Computed values

iodine transfer from adsorbed SiIOC(CH3)(CHC(CH3)(O)) to the Ru/Si-terminated (110) surface of CsCl-structured RuSi (forming SiOC(CH3)(CHC(CH3)(O))* + I*) | r2SCAN+rVV10//rev-vdW-DF2 (remark: not checked against measurements) | ΔEr (each adsorbed species calculated separately) 0.00 eV